HSE06 gives Na at the In position (NaIn) in GaInO$_{3}$ II (site fraction 1/6) a calculated widest gap near the Fermi level of 2.722 eV, a net spin moment of the cell of 2 μB and a largest spin moment on one atom of 0.269 μB. Experiment gives undoped GaInO3 (β-Ga2O3 type, C2/m) a band gap of 3.3 eV (approximate).

DD-r2SCANH predicts that Ta at the Ag position (TaAg) in stannite-type SnZnAg$_{2}$S$_{4}$ (site fraction 1/10) has a calculated widest gap near the Fermi level of 1.340 eV and a calculated gap between filled and empty levels of 1.340 eV.

rev-vdW-DF2 gives CdAg$_{3}$RbC$_{6}$N$_{6}$ (space group P312) a calculated widest gap near the Fermi level of 2.676 eV and a calculated gap between filled and empty levels of 2.676 eV.

Hartree-Fock gives Bi$_{2}$Cd$_{9}$Mg$_{6}$Se$_{13}$ (space group P1) (near pair) a calculated widest gap near the Fermi level of 6.140 eV and a calculated gap between filled and empty levels of 6.140 eV.